[HSE06 on r2SCAN geometries] amorphous In-Zn mixed oxide with a molar In-to-Zn ratio of 1:3, O atom (bonded to 1 In and 3 Zn; 3.63 Å from the defect) at interstitial H (charge -1; as H on metal; nearest metals Zn at 1.6 Å, Zn at 1.7 Å, In at 3.0 Å, Zn at 3.0 Å and In at 3.1 Å) (remark: such values missed their lab check; a learned potential made the glass; the structure isn't a minimum in HSE06; usually not the lowest form at this charge): NQCC C_Q for ¹⁷O = 1.82 MHz
[RPBE//rev-vdW-DF2] Si2Cl6 adsorbed on Si-terminated tetragonal MoSi2(112) precovered with 2.4 (CH3)3CN per nm², 1.65 nm² cell (remark: the same calculation in rev-vdW-DF2 missed its lab check on clean surfaces; the clean surface's cell may differ in width): weakening of adsorption relative to the clean surface (positive if weaker) = 0.00 eV
[G0W0@ωB97X-D3(BJ)//ωB97X-D3(BJ)] gaseous [Al(NMe2)3]2, name: tris(dimethylamido)aluminium dimer: BE of occupied level 1 (levels counted from the highest, degeneracies grouped) = 7.7 eV
[r2SCAN meta-GGA] Mo (molybdenum) (space group Im-3m, No. 229), decohesion at a (100) layer of silicon atoms substituting for molybdenum, 2.52 Si atoms/nm² (1 per 4 primitive surface cells), charge-neutral supercell, cleaved between atomic layers 1.58 Å apart (remark: r2SCAN probably overstates the clean faces' magnetism): largest local moment μ_max for a cleavage gap opened by 2.2 Å without relaxation = 0.60 μB, maximum local magnetic moment at large rigid separation = 0.64 μB
[binary-encounter-Bethe (BEB) theory on Hartree-Fock orbitals with an ωB97M-V threshold] gaseous SiPhF3, name: trifluoro(phenyl)silane (remark: this method missed its lab check): peak value of the total electron ionisation cross-section Q_ion = 16.1 Å²
[r2SCAN+rVV10] NbOI2 monolayer (NbOI2 structure type), biaxial strain ε = -1%, relaxation started from a polar configuration (remark: not checked against measurements): repeat distance along the metal-oxygen chains = 3.855 Å, lattice parameter along the halogen-bridged axis = 7.436 Å, thickness between the outermost atomic planes = 4.62 Å, metal pairing distortion, long minus short metal–metal distance across the halide bridges = 1.258 Å, in-plane component of the 2D polarization = 54 pC/m, metal-ion effective charge averaged over its polar off-centering = 10.1 e
[RPBE] Pd at the (21-31) twin boundary in hcp Ru, one impurity atom per 0.93 nm² (remark: the same calculation in r2SCAN missed its lab check): solute binding energy at the most stable site relative to a substitutional site in bulk Ru, negative if bound = -0.52 eV
[rev-vdW-DF2 on r2SCAN+rVV10 geometries] MgSiO3 with an amorphous structure, reaction Mg-O + HCl → Mg-Cl + H-O of one molecule with one Mg-O bond, min. found across such bonds (remark: the same calculation in r2SCAN+rVV10 missed its lab check on reaction energies; a learned potential made the glass; the search is unsure in glasses with a metal; the attacked bond doesn't fully break): E(product) − E(empty glass) − E(free molecule) = -1.65 eV